formula, symmetry, system, method, remark, mean change in bond length on relaxing from the ideal cut [%], largest distance between nuclei across the wire [Å]
RuAl, Pm3̄m, "freestanding 0.58-nm-diameter nanowire oriented along the [100] direction, modeled as a periodic Al₃Ru₃ cell of 6 atoms", r2SCAN, "magnetic here, unlike the bulk, perhaps spuriously", -2.8, 4.4
CoSi, P2₁3, "freestanding 0.78-nm-diameter nanowire oriented along the [100] direction, modeled as a periodic Co₁₀Si₁₀ cell of 20 atoms", r2SCAN, "magnetic here, unlike the bulk, perhaps spuriously", -1.5, 6.6
WC, P6̄m2, "freestanding 0.43-nm-diameter nanowire oriented along the [21̄1̄0] direction, modeled as a periodic W₂C₂ cell of 4 atoms", r2SCAN, partly reconstructed from the ideal cut, -1.1, 2.6
Co, P6₃/mmc, "freestanding 0.85-nm-diameter nanowire oriented along the [0001] direction, 22 atoms per unit cell", PBEsol, -, -1.6, 7.3